First-principles data

Si-site P at the junction of amorphous Ti0.50Si0.50 with Si (wide sample no. 9, plane 1, site no. 2, local environment: 1 Ti, 4 Si) by HSE06 with spin–orbit coupling => ΔE_seg (bulk reference) -1.11 eV, electron Schottky barrier shift ΔφBn -0.103 eV
gallium dopant replacing germanium at site 7 of atomic plane 4 (coordinated by 3 Ge and 1 Si) at the interface between Si0.5Ge0.5 and amorphous Ti0.50(Si,Ge)0.50, wide sample 7 by r2SCAN => dopant-induced volume change -0.845 Å³, E_res after dopant removal 0.00064 eV, size of the volume change retained after the dopant is taken out 0.33 Å³
O2 on V(110) at an oxygen coverage of 1/4 ML by the mean of r2SCAN and BEEF-vdW => Ea for O2 dissociation 0.00 eV, reaction energy for dissociative O2 adsorption -9.79 eV, φ of the starting surface before O2 is added 4.77 eV
substitutional As on Si site 11 (5 Ti and 2 Si neighbors) in the film of the amorphous Ti0.50Si0.50/Si contact (sample 6) by r2SCAN (VASP, relaxed, k points: 4) => ΔE_seg (bulk reference) -0.14 eV, electron Schottky barrier shift ΔφBn -0.014 eV, dopant-induced volume change 2.24 Å³
substitutional Sb on Si site 3 of plane 4, with 4 Si nearest neighbors, in sample 4 of an amorphous Ni0.50Si0.50 contact to Si by HSE06 (VASP, unrelaxed) => ΔE_seg (bulk reference) -0.78 eV, electron Schottky barrier shift ΔφBn -1.203 eV
S hopping along Si³⁺-O-Si³⁺ at a Si(110)/SiO2 interface, model D (across 13: Si-O-Si 137°) by HSE06 => formation energy E_f relative to the atom in bulk crystalline Si 1.21 eV, final-state energy relative to the initial state of the hop 0.04 eV, migration energy barrier 0.53 eV
Si hopping along Si⁰-Si³⁺-O at a Si(001)/SiO2 interface, model A (entry 1: Si-Si 2.39 Å, Si-O-Si 118°) by r2SCAN (VASP, relaxed, arrangements: 3, repeats: 1x2x1) => formation energy E_f relative to the atom in bulk crystalline Si 3.57 eV
P for Si in plane 3 (site 1, with 3 Ge and 1 Si as neighbours) at a contact of amorphous Ti0.50(Si,Ge)0.50 on Si0.5Ge0.5, sample 7 by r2SCAN => dopant-induced volume change -0.101 Å³, E_res after dopant removal 0.00010 eV, size of the volume change retained after the dopant is taken out 0.042 Å³
Σ3(112) GB in Mo with S segregated to both the large- and small-volume substitutional sites by r2SCAN => mean segregation energy ΔE_seg per point defect -1.48 eV, grain boundary excess energy -3.22 J m-2, grain boundary expansion 2.32 Å
Si-site Sn at the junction of amorphous Ti0.62Si0.38 with Si (sample no. 2, layer 1, site no. 1, local environment: 2 Ti, 5 Si) by HSE06 with spin–orbit coupling => ΔE_seg (bulk reference) 0.2 eV, electron Schottky barrier shift ΔφBn -0.027 eV
oxygen on a monolayer of Rh on Os(0001) by the mean of r2SCAN and BEEF-vdW => ΔE_ads(O, θ = 1/4 ML) -1.86 eV, ΔE_ads(O, 1/4 → 1/2 ML) -1.35 eV, differential Ead of O (θ from 1/2 to 1 ML) -0.78 eV, Δφ(θ = 1/4 ML) 0.89 eV, perpendicular stretch frequency ν⊥ of O adatoms at 1/4 ML 500 1/cm, energy of interchanging the first and second layers of the O-covered surface 0.10 eV atom⁻¹
oxygen left on a one-atom-thick platinum overlayer on the (111) face of iridium by an exposure of 1000 L to O2 at 450 K by kinetic Monte Carlo on BEEF-vdW (VASP) => O adatom coverage 0.00 ML
Ru(10-12) GB with O_i at site 2 by r2SCAN (our DFT code, on a learned potential's structure, mesh ang: 32) => mean segregation energy ΔE_seg per point defect -1.85 eV, grain boundary excess energy -0.71 J m-2
Ir Σ5(310) STGB with S_Ir at the loose site by r2SCAN => mean segregation energy ΔE_seg per point defect -2.19 eV, grain boundary expansion 1.21 Å
oxygen on the (110) face of tungsten subjected to +1% strain by the mean of r2SCAN and BEEF-vdW => ΔE_ads(O, θ = 1/4 ML) -4.19 eV, ΔE_ads(O, 1/4 → 1/2 ML) -4.13 eV, differential Ead of O (θ from 1/2 to 1 ML) -3.61 eV, Δφ(θ = 1/4 ML) -0.05 eV, perpendicular stretch frequency ν⊥ of O adatoms at 1/4 ML 493 1/cm, energy of interchanging the first and second layers of the O-covered surface 0.00 eV atom⁻¹
Σ13(134) Ir grain boundary co-doped with B in interstitial position 3, F on the open Ir site and N on the tight Ir site by r2SCAN (our DFT code, on a learned potential's structure, mesh ang: 24) => mean segregation energy ΔE_seg per point defect -1.81 eV, grain boundary excess energy -0.42 J m-2
second variant of the Σ11(332) rhodium grain boundary with carbon in interstice 1, hydrogen in interstice 2, the host atom at the large-volume site replaced by sulfur and the one at the small-volume site by carbon by r2SCAN (our DFT code, on a learned potential's structure, coarse mesh) => mean segregation energy ΔE_seg per point defect -0.35 eV, grain boundary excess energy 0.81 J m-2
oxygen on Pt(111) at +2% strain, after 1000 L of O2 at 250 K by kinetic Monte Carlo on the mean of r2SCAN and BEEF-vdW => O adatom coverage 0.25 ML
a Σ13(134) grain boundary in Cu by r2SCAN (CP2K, on a learned potential's structure) => specific resistance 0.139 fΩ m²
oxygen on a monolayer of Pd on Rh(111) at +1% strain by the mean of r2SCAN and BEEF-vdW => ΔE_ads(O, θ = 1/4 ML) -1.02 eV, Δφ(θ = 1/4 ML) 0.86 eV, energy of interchanging the first and second layers of the O-covered surface -0.14 eV atom⁻¹
C for Ge in the film (site 1, with 5 Ti and 1 Ge as neighbours) at a contact of amorphous Ti0.50(Si,Ge)0.50 on Si0.5Ge0.5, sample 13 by r2SCAN (our DFT code, on VASP's structure, force limit: 0.1, k points: 4) => ΔE_seg (bulk reference) -0.86 eV, electron Schottky barrier shift ΔφBn 0.220 eV
H3Si–OH bond insertion by AlBr by CCSD(T) at the basis limit => activation barrier for insertion 41.28 kJ mol⁻¹, reaction energy E_rxn -122.91 kJ mol⁻¹
Si diffusion hop via O-Sn-O, with Sn on the Si⁴⁺ site, in SiO2/Si(110) interface model A (around site 9, ∠Si-O-Si = 129° and 177°) by HSE06 => final-state energy relative to the initial state of the hop -2.33 eV
oxygen on the (110) face of iron subjected to +8% strain by BEEF-vdW (Quantum ESPRESSO) => ΔE_ads(O, θ = 1/4 ML) -3.32 eV
arsenic impurity in a cavity of the amorphous Ti0.50(Si,Ge)0.50 overlayer at its contact with the Si0.5Ge0.5 substrate (site 1, neighbouring 1 Ti, 4 Ge and 4 Si, sample 3) by a tunnelling model on HSE06 with spin–orbit coupling => log₁₀[ρc/(Ω cm²)] -8.68
Cu Σ11(113) GB (3× supercell) with C substituted at its most open site and a vacancy at its most compressed site by r2SCAN => grain boundary expansion 0.663 Å, specific resistance 0.49 fΩ m²
oxygen left on a one-atom-thick rhodium overlayer on the (0001) face of ruthenium by an exposure of 10 L to O2 at 450 K by BEEF-vdW (VASP) => adsorption energy of the last O atoms added -1.59 eV, mean Ead of atomic oxygen -1.66 eV
a Σ5 twist (100) grain boundary in Cu with S for its tight atom by r2SCAN => grain boundary expansion 0.746 Å, specific resistance 0.622 fΩ m²
O2/Re(0001) system without coadsorbates by the mean of r2SCAN and BEEF-vdW => Ea for O2 dissociation 0.00 eV, reaction energy for dissociative O2 adsorption -6.89 eV, φ of the starting surface before O2 is added 5.13 eV
O-covered Ru(0001) prepared by dosing 3 L of O2 at 350 K by r2SCAN (VASP) => adsorption energy of the last O atoms added -3.03 eV, mean Ead of atomic oxygen -3.01 eV
oxygen diffusion through the O-Si⁴⁺-O unit at site 32 of a-SiO2 model E (Si-O-Si bond angles 120° and 133°) by HSE06 => formation energy E_f relative to the atom in bulk crystalline Si 4.30 eV, final-state energy relative to the initial state of the hop 0.490 eV, migration energy barrier 2.00 eV
arsenic diffusion step along a linkage running from Ge at the Si(III) position through NH at the O position to Si(IV) at the interface between Si(111) and SiO2 (model A, across 33, 149° Si–O–Si angle), strained by -2.5% by HSE06 (CP2K, on relaxed structures) => final-state energy relative to the initial state of the hop 1.10 eV